First-principles data

hexagonal 2H-WS₂ (P63/mmc) with W sites 4.17% occupied by Fe (7.7×10²⁰ dopants/cm³), bulk layered crystal, neutral periodic doping, lattice not relaxed after doping (undoped r2SCAN+rVV10), site symmetry -6m2, without SOC / r2SCAN on r2SCAN+rVV10 geometries (remark: not checked against measurements; another form is close in energy, and other methods may prefer it; the valence band edge is ill-defined) / ⟨E⟩ − E_VBM of the lowest minority-spin Fe d conduction-band level 1.30 eV / bottom of the lowest minority-spin Fe d level in the conduction band, above the valence band edge 1.03 eV / E_top − E_VBM of the lowest minority-spin Fe d resonance in the conduction band 1.60 eV / occupation of the lowest minority-spin Fe d level in the conduction band 0.0 % / Fe site-projected fraction of the lowest minority-channel Fe d-like CB state 56 %
reaction Co(acac)3(g) + 2 SiH3N(CH3)2(g) → CoSi2(s) + 9/5 CH2CCCCH2(g) + 2 CH3NCH2(g) + 6 CO(g) + 109/10 H2(g), acac: acetylacetonate / r2SCAN+rVV10//rev-vdW-DF2 (remark: this method missed its lab check, putting depositions too far uphill) / reaction energy from total electronic energies 20.62 eV / reaction free energy at 200 °C with each gas at 1 bar 6.02 eV / reaction free energy at 300 °C with each gas at 1 bar 3.51 eV / reaction free energy at 400 °C with each gas at 1 bar 0.99 eV
wurtzite ZnO (space group P63mc), Ir on Zn's site, charge +2, spin 1/2, about Cs symmetry, nucleus: Zn with 4 O at 1.94 to 2.01 Å, 3.5 Å from the atom with the most spin, mean of 2 alike / DFT-HSE06 (remark: sensitive to the k-mesh; the isotropic part lacks core polarization) / ⁶⁷Zn HFC tensor eigenvalue of least magnitude 8.34 MHz / ⁶⁷Zn principal hyperfine coupling constant (intermediate in magnitude) 9.00 MHz / largest-magnitude principal value of the ⁶⁷Zn hyperfine tensor 13.5 MHz
cubic Y2O3 (space group Ia-3), interstitial H next to interstitial H, charge +1, spin 1/2, about C1 symmetry, nucleus: H with 6 O at 2.33 to 2.59 Å and 4 Y at 2.40 to 2.46 Å, part of the defect and with the most spin / DFT-HSE06 (remark: this charge is never the stable one) / ¹H HFC Axx (principal value of smallest magnitude) 1096 MHz / middle principal ¹H HFC value by magnitude 1097 MHz / ¹H A-tensor principal component of greatest magnitude 1099 MHz
alpha-quartz SiO₂ (space group P3₂21), substitutional fluorine impurity at the oxygen site adjacent to a substitutional carbon impurity at the silicon site (FO–CSi), overall spin moment 0 μB when the defect charge is +1, 1 μB when it is 0, metastable arrangement when it is +1 / DD-r2SCAN (remark: it has rearranged away from the named sites) / E(+/0) - E_VBM 6.53 eV / E_CBM - E(+/0) 4.05 eV
clean Ta(110) single-crystal surface, ordered monolayer of C6H6O (R-OH → RO* + ½ H2, R = phenyl), 5.21 molecules per square nanometre, with 2 in the computational cell / r2SCAN+rVV10 on rev-vdW-DF2 geometries (remark: this kind of calculation missed its lab check; such changes were mostly too negative) / work function change upon coating -2.20 eV
ordered Sc₀.₁₂₅Al₀.₈₇₅N (space group Cm), substitutional calcium impurity at the aluminum site (CaAl), alloy with ordered site occupancy, 2a crystallographic site with 4 adjacent nitrogen atoms, 1.91 Å away on average / DFT-HSE06 (remark: not checked against measurements) / emission linewidth at 300 K for electron capture by the 0 charge state 0.59 eV
ZrSiO4 (space group I41/amd), P on Si's site next to Y on Zr's site, charge +1, spin 1/2, about Cs symmetry, nucleus: Zr with 8 O at 2.06 to 2.28 Å, 2.28 Å from the atom with the most spin / r2SCAN on HSE06 geometries / e²qQ/h (⁹¹Zr) -19.9 MHz / spin density integrated over the atom's Voronoi cell -0.009 electrons
(01-12) GaF₃ with one additional GaF₃ unit, reaction GaBr* + 2 F* → GaF2Br(g) at the added Ga atom (originally bonded to 6 F), 2.01 nm^2 surface supercell / ωB97M-V//r2SCAN+rVV10 (remark: not checked against measurements) / E_des of the etch product 2.71 eV
HfO2 (space group Pca21), La on Hf's site next to a vacancy of O, in its lowest form at each charge / DD-r2SCAN (remark: not checked against measurements) / lowest eigenvalue of the elastic dipole tensor in charge state -1, with the Fermi level at the VBM (positive for lattice expansion) 10.3 eV / elastic dipole tensor, middle principal component, q = -1, EF at VBM, positive if the defect expands the lattice 16.0 eV / largest elastic dipole eigenvalue at charge -1, Fermi energy at the valence-band maximum (positive if the lattice expands) 18.3 eV
short-circuited metal-insulator-metal stack (metal: Pt(111), insulator: wurtzite AlN(0001)), 8 cation planes thick, fcc Pt strained to fit the film, abrupt single-domain model, with 1 N removed and 1 O added for each outermost cation at its top interface, polarized toward the top interface / PBEsol with a finer k-mesh on r2SCAN+rVV10 geometries (remark: the same calculation in HSE06 missed its lab check; an electrode reconstructed) / conduction-band offset from the electrode Fermi level (P away from the interface) 2.89 eV / electron Schottky barrier height with polarization pointing toward the interface 0.47 eV / EF − EV at the interface that the polarisation points away from 1.24 eV / p-type SBH (polarization into the interface) 3.66 eV
β-Ga₂O₃ (space group C2/m), substitutional lithium impurity at the gallium site adjacent to a substitutional iron impurity at the gallium site (LiGa–FeGa), charge -2, spin 5/2, on the Ga site with 6 O at a mean 2.00 Å and the Ga site with 6 O at a mean 2.00 Å, about C1 symmetry, nucleus: O with 1 Ga at 1.79 Å, 1 Fe at 1.86 Å and 1 Li at 2.06 Å, 1.86 Å from the atom with the most spin / PBEsol on HSE06 geometries / Fermi contact hyperfine coupling a_iso of ¹⁷O -14.4 MHz / ¹⁷O anisotropic HFCC A_aniso (A∥ = A_iso + 2A_aniso) -1.54 MHz / ¹⁷O NQCC -3.82 MHz / spin density integrated over the atom's Voronoi cell 0.283 electrons
hydroxylated (-111) surface of monoclinic ZrO₂ with 4.5 bridging OH groups per nm², C atom (bonded to 2 H, O and C; one of 4 alike) of intact adsorbed Si(OEt)4, 0.75 nm⁻² coverage / r2SCAN ΔSCF on r2SCAN+rVV10 geometries (remark: its lab check passed, but had no case like this; a bond of the surface opens) / C 1s BE (vs. E_vac of the adsorbate-free surface, one-point calibration to experiment) 291.42 eV
reaction CrO₂Cl₂ + HN(CH₃)₂ → CrO₂(N(CH₃)₂)Cl + HCl in the gas phase / ωB97X-D3(BJ) / reacting Cr-Cl bond length in reactant 1 2.11 Å / first-reactant Mayer bond order for the Cr–Cl bond that undergoes reaction 1.05 / q_Hirshfeld(Cr) in the first reactant 0.70 e / r(H-N) for the reacting bond of reactant 2 1.01 Å / Mayer bond order of the reacting H-N bond in the second reactant 0.98
clean Si(001)-2×1, reaction InCl3(g) → InCl2* + Cl* (dissociative adsorption; the two halves go to neighbouring atoms of two dimers in one row) at whichever two nearby dimer atoms give the lowest path (bare Si and bare Si), 2.36 nm² cell / rev-vdW-DF2//r2SCAN+rVV10 (remark: r2SCAN+rVV10 missed its lab check on barriers; a barrierless path may exist; a higher saddle may lie on the way; a lower path may exist; a state with two lone dangling bonds may have a lower, spin-polarized form; its electronic state is in doubt; other bonds change too; the saddle covers only a later part of the step; the saddle covers only part of the step; the saddle may be that of another motion) / backward reaction barrier -0.07 eV
OH/H-terminated AlN(10-10) (one OH on each surface Al, one H on each surface N), band of the bend of OH bonded to Al (mixed with the Al-O stretch of OH bonded to Al; 3 modes per cell) at the reacting site before the step O-H* + Hf(NMe2)4 → O-Hf(NMe2)3* + HNMe2, supercell cross-section 0.9 nm² / rev-vdW-DF2 / intensity-weighted band center in the harmonic approximation 831 cm^-1